First-principles data

- SbSiI7 [P-3]: r2SCAN+rVV10 volume 43 Å³/atom
- KNiPt4Si3 [Cmcm]: DFT-r2SCAN volume 17 Å³/atom
- GeAsTe [R-3m]: r2SCAN+D4 volume 26 Å³/atom
- HfIrPt [P63/mmc]: DFT-PBE volume 17 Å³/atom
- Li2FeN2 [Ibam]: DFT-r2SCAN volume 10 Å³/atom
- SrBeGeO4 [P6_3]: DFT-HSE06 volume 13 Å³/atom
- CaAlGeH [P4/nmm]: r2SCAN+rVV10 volume 17 Å³/atom
- Ta3Si2 [P4/mbm], no spin: DFT-PBE volume 16 Å³/atom